Calculated properties

Hg<sub>2</sub>MnF<sub>6</sub> (P2/c, #13) was studied in r2SCAN+U+rVV10, where its density equals 7.87 g/cm³ and its energy above competing phases equals 25 meV/atom. Within the RPA on the volume (on r2SCAN's orbitals), Ba<sub>3</sub>CaH<sub>7</sub> (Cmcm, #63) is found to have a volume by the RPA of 20.16 Å³ per atom. Within r2SCAN+rVV10, GaSnO<sub>3</sub>(NO) (Pc, #7) is found to have a net magnetic moment of 0.00 μB/atom. ScPt<sub>4</sub>Al (I4/mmm, #139) was studied in r²SCAN, where its density equals 15.33 g/cm³, its energy above competing phases equals 52 meV/atom, its cohesive energy equals 6.13 eV/atom and its states at Fermi level equals 0.29 per eV per atom. Within r2SCAN+rVV10, Be3P2 (Pn-3m) is found to have a formation energy of -0.14 eV/atom. CoTi<sub>2</sub>Te<sub>5</sub> (C2/m, #12) was studied in r2SCAN+rVV10, where its formation energy equals -0.64 eV/atom. The (100) face of CaAg<sub>2</sub>S<sub>2</sub> (I4<sub>1</sub>/amd, #141) was studied in r²SCAN, where its surface energy equals 0.40 J/m2. Ca3ScAlSb4 (Pnnm) was studied in r²SCAN, where its formation energy equals -0.98 eV/atom.